Simulation summary

At the r²SCAN level, Rb2CuCl2F4 [I4/mmm] shows a F 2p electron count per atom (filled states) of 5.7 and a F 2p-band center vs. VBM (occupied states) of -2.66 eV. According to r²SCAN, SrRh2(P2O7)2 [P-1] has a Rh 4d electron count per atom (filled states) of 7.2, a Rh 4d-band center vs. VBM (occupied states) of -2.20 eV, a P 3p electron count per atom (filled states) of 1.1, a P 3p-band center vs. VBM (occupied states) of -6.94 eV, an O 2p electron count per atom (filled states) of 5.0 and an O 2p-band center vs. VBM (occupied states) of -4.62 eV. At the r²SCAN level, DyVB4 [Pbam] shows a Dy 5d electron count per atom (filled states) of 2.1, a band center ε_5d − EF of occupied Dy states of -3.61 eV, a V 3d electron count per atom (filled states) of 3.8, a band center ε_3d − EF of occupied V states of -2.21 eV, a B 2p electron count per atom (filled states) of 2.5 and a band center ε_2p − EF of occupied B states of -4.07 eV. At the r2SCAN+rVV10 level, C24H18Cu2I2N4O3 [C2] shows a N 2p electron count per atom (filled states) of 3.4, a N 2p-band center vs. VBM (occupied states) of -6.23 eV, a H 1s electron count per atom (filled states) of 0.6, a H 1s-band center vs. VBM (occupied states) of -7.01 eV, a Cu 3d electron count per atom (filled states) of 9.8 and a Cu 3d-band center vs. VBM (occupied states) of -1.33 eV. According to r²SCAN, ordered Mg3In0.75Ga0.25 [P4/mmm] has an In 5s electron count per atom (filled states) of 1.7, a band center ε_5s − EF of occupied In states of -5.60 eV, an In 5p electron count per atom (filled states) of 3.5, a band center ε_5p − EF of occupied In states of -2.50 eV, a Ga 4s electron count per atom (filled states) of 1.7 and a band center ε_4s − EF of occupied Ga states of -6.07 eV. According to r²SCAN, Hf2TiFe3 [P4/mmm] has a Hf 5d electron count per atom (filled states) of 3.2, a band center ε_5d − EF of occupied Hf states of -2.56 eV, a Ti 3d electron count per atom (filled states) of 2.9, a band center ε_3d − EF of occupied Ti states of -2.07 eV, a Fe 3d electron count per atom (filled states) of 7.0 and a band center ε_3d − EF of occupied Fe states of -1.75 eV. According to r²SCAN, ordered Hf0.5Ti0.5Au2 [P4/mmm] has a Hf 5d electron count per atom (filled states) of 3.2, a band center ε_5d − EF of occupied Hf states of -3.58 eV, a Ti 3d electron count per atom (filled states) of 2.9, a band center ε_3d − EF of occupied Ti states of -2.09 eV, an Au 5d electron count per atom (filled states) of 9.6 and a band center ε_5d − EF of occupied Au states of -5.53 eV. According to r²SCAN, InGa2AlS6 [C2/c] has an Al 3p electron count per atom (filled states) of 1.7, a S 3p electron count per atom (filled states) of 4.6 and a S 3p-band center vs. VBM (occupied states) of -2.64 eV.